| crystal | space group | theory | result |
|---|---|---|---|
| HfPd7Ga2 | I4/mmm | r²SCAN | first-neighbor distance r(Pd–Ga) 2.50 Å; first-neighbor distance r(Hf–Pd) 2.80 Å; shortest Pd–Pd distance 2.80 Å |
| La2 Ni3 Pt1 Sb4 | No. 115 | r²SCAN | first-neighbor distance r(Ni–Sb) 2.51 Å; first-neighbor distance r(Pt–Sb) 2.65 Å; first-neighbor distance r(La–Ni) 3.34 Å |
| Bi1 Ni2 Te3 | No. 164 | r2SCAN+rVV10 | first-neighbor distance r(Ni–Te) 2.53 Å; first-neighbor distance r(Bi–Ni) 2.69 Å |
| Ag2 Ca3 Mg7 | No. 166 | r²SCAN | first-neighbor distance r(Mg–Ag) 2.82 Å; shortest Mg–Mg distance 3.04 Å; first-neighbor distance r(Ca–Ag) 3.52 Å; first-neighbor distance r(Ca–Mg) 3.58 Å |
| Ba1 Cl8 Fr6 | No. 225 | r2SCAN+rVV10 | first-neighbor distance r(Ba–Cl) 3.06 Å; first-neighbor distance r(Fr–Cl) 3.52 Å |
| MgVCl4 | P2/m | r2SCAN+U+rVV10 | first-neighbor distance r(Mg–Cl) 2.49 Å; first-neighbor distance r(V–Cl) 2.50 Å |
| B8 Cr1 Ta3 | No. 191 | r²SCAN | shortest B–B distance 1.77 Å; first-neighbor distance r(Cr–B) 2.33 Å; first-neighbor distance r(Ta–B) 2.41 Å |
| Ca2Au2InAl3 | Cm | r²SCAN | first-neighbor distance r(Au–Al) 2.61 Å; first-neighbor distance r(Au–In) 2.82 Å; first-neighbor distance r(Ca–Au) 2.94 Å |
| O12 Pu3 Rb2 V1 | No. 1 | r²SCAN | first-neighbor distance r(V–O) 1.67 Å; first-neighbor distance r(Pu–O) 1.84 Å; first-neighbor distance r(Rb–O) 2.82 Å |
| Ru1 Sc6 Sn2 | No. 189 | r²SCAN | first-neighbor distance r(Sc–Ru) 2.70 Å; first-neighbor distance r(Sc–Sn) 2.99 Å |
| Cu3 Pd4 Pt1 | No. 51 | r²SCAN | shortest Pd–Pd distance 2.65 Å; first-neighbor distance r(Pd–Cu) 2.66 Å; first-neighbor distance r(Pd–Pt) 2.69 Å |
| TlFeSbF6 | P1 | r2SCAN+U | first-neighbor distance r(Fe–F) 1.91 Å; first-neighbor distance r(Sb–F) 2.01 Å; first-neighbor distance r(Tl–F) 2.60 Å |
| C₁₄H₁₈N₄O₂ | No. 2 | r2SCAN+rVV10 | first-neighbor distance r(H–O) 0.98 Å; first-neighbor distance r(C–H) 1.08 Å; first-neighbor distance r(C–N) 1.32 Å; shortest C–C distance 1.37 Å |
| Br3 I1 V2 | No. 12 | r2SCAN+U+rVV10 | first-neighbor distance r(V–Br) 2.63 Å; first-neighbor distance r(V–I) 2.82 Å |
| As3 La2 Rh4 Sn1 | No. 115 | r²SCAN | first-neighbor distance r(Rh–As) 2.42 Å; first-neighbor distance r(Rh–Sn) 2.60 Å; first-neighbor distance r(La–As) 3.24 Å |
| Cu5 Sn1 | No. 216 | r²SCAN | shortest Cu–Cu distance 2.41 Å; first-neighbor distance r(Cu–Sn) 2.84 Å |
| Ca2 Cl6 Li1 Na1 | No. 146 | r2SCAN+rVV10 | first-neighbor distance r(Li–Cl) 2.54 Å; first-neighbor distance r(Na–Cl) 2.68 Å; first-neighbor distance r(Ca–Cl) 2.69 Å |
| Co4 Mn3 Sb1 | No. 139 | r²SCAN | first-neighbor distance r(Mn–Co) 2.49 Å; first-neighbor distance r(Co–Sb) 2.56 Å |
| Cs1 F12 K2 Mo3 | No. 166 | r2SCAN+U | first-neighbor distance r(Mo–F) 2.02 Å; first-neighbor distance r(K–F) 2.54 Å; first-neighbor distance r(Cs–F) 2.96 Å |
| C26H38N4NiO4 | P-1 | r2SCAN+rVV10 | first-neighbor distance r(H–C) 1.08 Å; first-neighbor distance r(C–O) 1.28 Å; first-neighbor distance r(N–C) 1.29 Å; shortest C–C distance 1.37 Å; first-neighbor distance r(Ni–O) 2.00 Å |
| In2 N1 Ti6 | No. 164 | r²SCAN | first-neighbor distance r(Ti–N) 2.08 Å; first-neighbor distance r(Ti–In) 2.97 Å |
| C₇H₅IO | No. 19 | r2SCAN+rVV10 | first-neighbor distance r(C–H) 1.08 Å; first-neighbor distance r(C–O) 1.22 Å; shortest C–C distance 1.38 Å; first-neighbor distance r(C–I) 2.11 Å |
| Sr2Ti6O11N2 | Cm | r²SCAN | first-neighbor distance r(Ti–O) 1.74 Å; first-neighbor distance r(Ti–N) 1.85 Å; first-neighbor distance r(Sr–O) 2.56 Å |
| SrCeCu2Si2 | P-3m1 | r²SCAN | first-neighbor distance r(Cu–Si) 2.43 Å; first-neighbor distance r(Ce–Si) 3.02 Å; first-neighbor distance r(Sr–Cu) 3.29 Å |